Calculated properties

Q: What does HSE06 give for thallium on the aluminum site in O60Al40 glass (arithmetic mean over sites) (remark: this method failed its lab check; a learned potential made the glass)?
A: The acceptor ionization energy (0/-) is 3.33 eV, the (0/-) defect level below the bottom of the conduction band is 2.13 eV, the (-/2-) defect level above the top of the valence band is 2.51 eV, the (-/2-) defect level below the bottom of the conduction band is 2.95 eV, the (0/2-) defect level above the top of the valence band is 2.92 eV and the (0/2-) defect level below the bottom of the conduction band is 2.54 eV.

Q: What does HSE06 give for In on Hf's site in amorphous HfO2 (mean over sites) (remark: this method failed its lab check; a learned potential made the glass)?
A: The (-/3-) defect level above the top of the valence band is 4.40 eV and the (-/3-) defect level below the bottom of the conduction band is 1.22 eV.